At the SevenNet-0 (machine-learned potential) level, Al5P2As3 [#5] shows a shear modulus (Hill average) of 36.75 GPa, a Young's modulus (Hill average) of 95.70 GPa, a Poisson's ratio (Hill average) of 0.302, a Vickers hardness (empirical estimate) of 5.549 GPa, a longitudinal speed of sound in a polycrystal of 6.436 km/s and a transverse speed of sound in a polycrystal of 3.427 km/s.

At the WC level, ScCuIn [#216] shows a volume of 19.7 Å³ per atom.